First-principles data

When InGaAl2O6 (indium gallium aluminum oxide) (R3, rhombohedral) (+1% biaxial strain in the (0001) plane) is calculated with PBE, the ΔE vs. the undeformed cell is 2.612 meV per atom and the average in-plane normal stress (+ tensile, − compressive) is 4.438 GPa.
We ran SevenNet-l3i5 (machine-learned potential) on Ba2PbSnO6 (barium lead tin oxide) (P4/mmm, tetragonal) (+1% biaxial strain in the (001) plane, other dimensions held) and found that its ΔE vs. the undeformed cell is 2.696 meV per atom and its average in-plane normal stress (+ tensile, − compressive) is 2.694 GPa.
We ran PET-OMat-S (machine-learned potential) on In2CoNiBi2 (R3m) (+2.25% uniaxial strain along [0001], other dimensions held) and found that its ΔE vs. the undeformed cell is 2.667 meV per atom and its uniaxial tensile stress (negative in compression) is 1.659 GPa.
We ran MACE-MPA-0 (machine-learned potential) on BaPbTi2O6 (Pmm2) (+3% biaxial strain in the (100) plane) and found that its ΔE vs. the undeformed cell is 7.422 meV per atom and its average in-plane normal stress (+ tensile, − compressive) is 2.622 GPa.
We ran optB88-vdW on rocksalt argentous fluoride (+2.4% uniaxial strain along [001], other dimensions held) and found that its ΔE vs. the undeformed cell is 2.092 meV per atom and its uniaxial tensile stress (negative in compression) is 1.785 GPa.
When BiMn2SbO6 (R3, rhombohedral) (+0.75% biaxial strain in the (0001) plane) is calculated with PET-OMat-S (machine-learned potential), the ΔE vs. the undeformed cell is 1.076 meV per atom and the average in-plane normal stress (+ tensile, − compressive) is 1.712 GPa.
We ran LDA on CaHf2O5 (calcium hafnium oxide) (Cmcm, orthorhombic) (-1.5% biaxial strain in the (001) plane) and found that its ΔE vs. the undeformed cell is 6.664 meV per atom and its average in-plane normal stress (+ tensile, − compressive) is -4.923 GPa.
When intermetallic LiMg2 (P63/mmc, hexagonal) (+1% uniaxial strain along [0001]) is calculated with PET-OMat-S (machine-learned potential), the ΔE vs. the undeformed cell is 0.383 meV per atom and the uniaxial tensile stress (negative in compression) is 0.549 GPa.